[CHGNet 0.3.0 (machine-learned potential)] orthorhombic TiGaSi (Cmcm, No. 63), +1.6% strain along [010], no Poisson relaxation: lowest optical phonon at the zone centre (negative if imaginary) = 79.93 cm⁻¹
[HSEsol] tetragonal BaRhGeSi₂ (I4mm, No. 107): lowest optical phonon at the zone centre (negative if imaginary) = 123.4 cm⁻¹
[BEEF-vdW] rhombohedral LiIrTe₂ (R3̄m, No. 166) (remark: doubtful: the result may have an error that comes from the set-up or the analysis): lowest optical phonon at the zone centre (negative if imaginary) = -193.4 cm⁻¹
[DFT-HSE06] Ti3ReCo2 (P4/mmm): lowest optical phonon at the zone centre (negative if imaginary) = 107.2 cm⁻¹
[DFT-PBEsol] Mg3Zn5O8 (P3m1): lowest optical phonon at the zone centre (negative if imaginary) = 44.57 cm⁻¹, mean lattice thermal conductivity at 300 K = 28.28 W/(m K), lattice thermal conductivity across the c axis at 300 K = 34.24 W/(m K), lattice thermal conductivity along the c axis at 300 K = 16.34 W/(m K), mean lattice thermal conductivity at 300 K with a single isotope of each element = 30.61 W/(m K)
[DFT-PBEsol] monoclinic AlTaO₄ (aluminum tantalate) (C2/c, No. 15): lowest optical phonon at the zone centre (negative if imaginary) = 112.0 cm⁻¹, mean electronic relative permittivity = 5.137, long-wavelength refractive index (mean over directions) = 2.267
[SevenNet-0 (machine-learned potential)] tetragonal Ti₂PtIrCu₂Al₂ (P4̄m2, No. 115) (remark: doubtful: it relaxed to a cell whose proportions differ from the given one's by over 8%): lowest optical phonon at the zone centre (negative if imaginary) = 29.66 cm⁻¹
[PET-OMAD-S (machine-learned potential)] rhombohedral Pb₃Zn₂S₅ (R3̄m, No. 166): lowest optical phonon at the zone centre (negative if imaginary) = 34.23 cm⁻¹
[MACE-MPA-0 (machine-learned potential)] bridgmanite (magnesium metasilicate) (Pnma, No. 62): lowest optical phonon at the zone centre (negative if imaginary) = 146.1 cm⁻¹
[MEAM (force field)] tetragonal V₈Pd (I4/mmm, No. 139), 1.5 GPa: lowest optical phonon at the zone centre (negative if imaginary) = 133.9 cm⁻¹
[DFT-PBEsol] cubic Fr₂LuAgBr₆ (Fm3̄m, No. 225): lowest optical phonon at the zone centre (negative if imaginary) = 20.28 cm⁻¹, mean electronic relative permittivity = 3.924, long-wavelength refractive index (mean over directions) = 1.981, birefringence (extraordinary less ordinary index) = 0.000
[HSE06+D3(BJ)] monoclinic ordered In₀.₅Ga₀.₅BiS (Cm, No. 8): lowest optical phonon at the zone centre (negative if imaginary) = 48.14 cm⁻¹
[BEEF-vdW] Ni2AuCd (P4/mmm), -1% uniaxial strain along [100]: lowest optical phonon at the zone centre (negative if imaginary) = 78.89 cm⁻¹
[DFT-r2SCAN] SrAl2Te4 (P4/nbm), -3% biaxial strain in the (110) plane, other dimensions held: lowest optical phonon at the zone centre (negative if imaginary) = 40.77 cm⁻¹, mean electronic relative permittivity = 6.756, long-wavelength refractive index (mean over directions) = 2.599
[DFT-PBEsol] monoclinic ordered Pb₂HgSeTe₀.₅S₁.₅ (C2, No. 5): lowest optical phonon at the zone centre (negative if imaginary) = -45.39 cm⁻¹
[DFT-r2SCAN] orthorhombic ordered Ga₀.₄Al₀.₆P₀.₈As₀.₂ (Imm2, No. 44): lowest optical phonon at the zone centre (negative if imaginary) = 81.30 cm⁻¹, mean electronic relative permittivity = 8.289, long-wavelength refractive index (mean over directions) = 2.879